compound; symmetry; system; theory; result
hexagonal ZnTe; P63mc; -3.6% biaxial strain parallel to (0001); Stillinger-Weber (force field); "elastic strain energy 22.81 meV per atom; average in-plane normal stress (+ tensile, − compressive) -4.162 GPa"
RbN3; P4/mmm; +1.5% biaxial strain in the (100) plane; PET-MAD-S 1.6 (machine-learned potential); "elastic strain energy 1.603 meV per atom; average in-plane normal stress (+ tensile, − compressive) 0.819 GPa"
ZnO; F-43m; -1.2% biaxial strain in the (001) plane; GGA-PBE; "elastic strain energy 1.163 meV per atom; average in-plane normal stress (+ tensile, − compressive) -1.254 GPa"
magnesite (MgCO3); R-3c; +0.8% biaxial strain parallel to (10-10); PET-MAD-S 1.6 (machine-learned potential); "elastic strain energy 0.837 meV per atom; average in-plane normal stress (+ tensile, − compressive) 1.757 GPa"
rock salt SrS; Fm-3m; +1.5% biaxial strain parallel to (111); PET-MAD-S 1.6+D3(BJ) (machine-learned potential); "elastic strain energy 3.677 meV per atom; average in-plane normal stress (+ tensile, − compressive) 1.424 GPa"
ordered Ga0.5Al0.5N; P4/mmm; -2.4% biaxial strain parallel to (001); PET-OMat-S (machine-learned potential); "elastic strain energy 13.27 meV per atom; average in-plane normal stress (+ tensile, − compressive) -10.60 GPa"
AlB2-type ZrB2; P6/mmm; uniaxial strain ε = +1.6% along [11-20]; PET-MAD-S 1.6 (machine-learned potential); "elastic strain energy 3.122 meV per atom; uniaxial stress (tension positive) 6.052 GPa"
ordered Mg0.5Zn0.5O; R3m; +1.5% (0001) biaxial strain, out-of-plane dimension fixed; GGA-PBEsol; "elastic strain energy 4.008 meV per atom; average in-plane normal stress (+ tensile, − compressive) 4.487 GPa"
WC-type NbN; P-6m2; -2% uniaxial strain along [11-20]; CHGNet 0.3.0 (machine-learned potential); "elastic strain energy 1.422 meV per atom; uniaxial stress (tension positive) -1.887 GPa"
α-Mg; -; +1.5% biaxial strain parallel to (0001); MEAM (force field); "elastic strain energy 2.328 meV per atom; average in-plane normal stress (+ tensile, − compressive) 1.036 GPa"
zinc-blende InP; F-43m; +1.5% biaxial strain in the (001) plane; GGA-PBEsol; "elastic strain energy 3.026 meV per atom; average in-plane normal stress (+ tensile, − compressive) 1.269 GPa"
YNiSb; F-43m; +1.2% biaxial strain in the (001) plane; GGA-PBE; "elastic strain energy 3.895 meV per atom; average in-plane normal stress (+ tensile, − compressive) 2.339 GPa"